First-principles data

1. TaAgGa [P4/nmm]: AM05 calculated bandgap 0.0 eV
2. Zn₃PbTeSe₃ [Pm]: HISS calculated bandgap 1.9 eV